1. InGaAl2P2Sb2 (Cm): DFT (r2SCAN) CBM effective mass 0.22 m0
2. molybdenum ditelluride (P-6m2): DFT-LDA CBM effective mass 0.55 m0
3. Li2TeI6 (R-3): HSE06+D3 CBM effective mass 1.23 m0
4. Cs2YbBr4 (I4/mmm): DFT (PBEsol) CBM effective mass 0.34 m0
5. LaYBiSc3O9 (Cm): DFT (r2SCAN) (remark: doubtful) CBM effective mass 1.87 m0
6. Ge4SSe3 (Cmc21), sheet, 1 layer: DFT-LDA CBM effective mass 0.18 m0
7. MgZrSe2 (P63/mmc): DFT (PBEsol) CBM effective mass 0.57 m0
8. Sc2O2ClBr (Pmm2), sheet, 1 layer: N12 CBM effective mass 1.23 m0
9. Ag2SiSe3 (P21/c): DFT (r2SCAN) CBM effective mass 0.17 m0
10. LaYbSe2S (Cmc21): SOGGA CBM effective mass 0.53 m0
11. Ga3AlAs4 (Fmm2): hybrid DFT (HSE06) CBM effective mass 0.08 m0
12. MnPd2O6 (P-31m), sheet, 2 layers: r2SCAN+rVV10 CBM effective mass 0.85 m0
13. MgZn2HgSSe3 (Pm): DFT (r2SCAN) CBM effective mass 0.13 m0
14. Sb2SSeI2 (Pm), free-standing 2D crystal, 2-layer: HSE06+D3(BJ) CBM effective mass 0.28 m0
15. Y2BiSbO6 (R3): DFT (PBEsol) CBM effective mass 0.82 m0
16. sodium tin bromide (Cmc21), free-standing 2D crystal, 1 monolayer: rVV10 CBM effective mass 0.39 m0
17. CdHg2STe2 (Cmc21): TASK CBM effective mass 0.06 m0
18. B8As3P5 (Cm): r2SCAN+D4 CBM effective mass 0.30 m0
19. Na2Tl3Br5 (C2/m): DFT (PBEsol) (remark: doubtful) CBM effective mass 0.45 m0
20. AsSe2 (C2), free-standing 2D crystal, 2-layer: DFT-LDA CBM effective mass 0.53 m0
21. Pb4SSeTe2 (C2/m): DFT (PBEsol) (remark: doubtful) CBM effective mass 0.12 m0
22. tin sesquioxide (C2/m): HSE06+D3(BJ) CBM effective mass 0.35 m0
23. GaB3N4 (P-43m): LMBJ CBM effective mass 0.51 m0
24. HfSnPtSe6 (R3), free-standing 2D crystal, 3-layer: HSE06+D3(BJ) CBM effective mass 1.36 m0
25. Mg2Ge2SbAs2P (C2): DFT-LDA CBM effective mass 0.09 m0
26. Hf2Pt2S3Se5 (Cm): rVV10 (remark: doubtful) CBM effective mass 0.32 m0
27. β-indium monoselenide: r2SCAN+rVV10 CBM effective mass 0.11 m0; vs observed: InSe (phase not stated): electron mass 0.143 m_e
28. Na2ScO6I (R-3): r2SCAN+D3(BJ) CBM effective mass 0.71 m0
29. In2Al5GaP6Sb2 (Cm): DFT (r2SCAN) CBM effective mass 0.21 m0
30. Al2InGaTe2Se2 (Pm): r2SCAN+D3(BJ) CBM effective mass 0.17 m0
31. LiGaSe2 (I-42d): MGGAC CBM effective mass 0.36 m0
32. CdHg2Zn2S5 (R3m): PBEsol+D3(BJ) CBM effective mass 0.07 m0